Calculated properties

r2SCAN run on Li₆OsN₄ (P4₂/nmc) finished: single-crystal elastic constant C11 = 193 GPa, single-crystal elastic constant C12 = 47.2 GPa, single-crystal elastic constant C13 = 40.0 GPa, single-crystal elastic constant C33 = 155 GPa, single-crystal elastic constant C44 = 66.1 GPa, single-crystal elastic constant C66 = 61.6 GPa
r2SCAN run on Ni2Rh (Immm) finished: single-crystal elastic constant C11 = 395 GPa, single-crystal elastic constant C12 = 179 GPa, single-crystal elastic constant C13 = 111 GPa, single-crystal elastic constant C22 = 310 GPa, single-crystal elastic constant C23 = 185 GPa, single-crystal elastic constant C33 = 405 GPa
r2SCAN run on VFe₁₁Si₄ (R3̄m) finished: single-crystal elastic constant C11 = 315 GPa, single-crystal elastic constant C12 = 105 GPa, single-crystal elastic constant C13 = 74.7 GPa, single-crystal elastic constant C33 = 393 GPa, single-crystal elastic constant C44 = 72.0 GPa, single-crystal elastic constant C14 = 50.3 GPa
r2SCAN run on Sc₈Ni₃ (C2/m) finished: single-crystal elastic constant C11 = 122 GPa, single-crystal elastic constant C12 = 49.0 GPa, single-crystal elastic constant C13 = 58.2 GPa, single-crystal elastic constant C22 = 134 GPa, single-crystal elastic constant C23 = 54.0 GPa, single-crystal elastic constant C33 = 124 GPa
r2SCAN run on Ga₆Cr₄Se₁₅ (Cm) finished: single-crystal elastic constant C44 = 19.8 GPa, single-crystal elastic constant C55 = 22.4 GPa, single-crystal elastic constant C66 = 24.7 GPa, single-crystal elastic constant C15 = -1.2 GPa, single-crystal elastic constant C25 = 6.7 GPa, single-crystal elastic constant C35 = 1.3 GPa
r2SCAN+rVV10 run on C₅H₁₀Cl₂CuN₄ (P1̄) finished: single-crystal elastic constant C45 = 1.4 GPa, single-crystal elastic constant C46 = -1.0 GPa, single-crystal elastic constant C56 = 0.8 GPa
r2SCAN+U run on tetragonal Ruddlesden–Popper La4310 finished: single-crystal elastic constant C11 = 326 GPa, single-crystal elastic constant C12 = 97.6 GPa, single-crystal elastic constant C13 = 112 GPa, single-crystal elastic constant C33 = 307 GPa, single-crystal elastic constant C44 = 85.6 GPa, single-crystal elastic constant C66 = 81.2 GPa
r2SCAN run on Ba₂₀Ta₈O₃₉ (C2) finished: single-crystal elastic constant C46 = -2.4 GPa
r2SCAN run on Ni₂Rh₂Zn₃ (C2/m) finished: single-crystal elastic constant C44 = 85.5 GPa, single-crystal elastic constant C55 = 47.4 GPa, single-crystal elastic constant C66 = 85.4 GPa, single-crystal elastic constant C15 = -49.4 GPa, single-crystal elastic constant C25 = 15.6 GPa, single-crystal elastic constant C35 = 28.2 GPa
r2SCAN run on BaLaGaO4 (P21/m) (remark: elastically unstable) finished: single-crystal elastic constant C46 = -7.2 GPa
r2SCAN run on Ca2Ir2InGa3 (Cm) finished: single-crystal elastic constant C46 = 3.1 GPa
r2SCAN run on MgIr₂Sn (P4/mmm) finished: single-crystal elastic constant C11 = 301 GPa, single-crystal elastic constant C12 = 115 GPa, single-crystal elastic constant C13 = 170 GPa, single-crystal elastic constant C33 = 218 GPa, single-crystal elastic constant C44 = 101 GPa, single-crystal elastic constant C66 = 117 GPa